* Ba2CaSbO5F [I4mm]: hybrid DFT (HSE06) calculated direct gap Eg^dir 5.00 eV